DFT results

With HSE06 ΔSCF on r²SCAN geometries, we obtain for an In atom (neighbours O at 2.06, 2.10, 2.10, 2.11 and 2.45 Å; nearest metal Ga at 3.01 Å; 2.39 Å from the defect) at an O vacancy (charge +2; the missing O was bonded to 3 In and 1 Ga; nearest metals In at 2.2 Å, In at 2.3 Å, In at 2.4 Å, Ga at 2.4 Å and In at 3.1 Å) in amorphous In-Ga-Zn oxide (In:Ga:Zn = 4:1:1) (remark: not checked against measurements; a learned potential made the glass; without the cell's charged background, about 0.2 eV higher per unit of positive charge) an In 3d chemical shift in binding energy, referenced to the average of all In sites in the defect-free film of 0.67 eV.